Simulation summary

unsaturated bond on a C atom bonded to three Si atoms, close to the interface of SiO₂ on 4H-SiC(11̄00), 1.4 Å into the 4H-SiC from interface 2 by HISS (remark: one site in one model; the same calculation in HSE06 failed its lab check) -> transition level above valence band of 4H-SiC (0/-1) 2.17 eV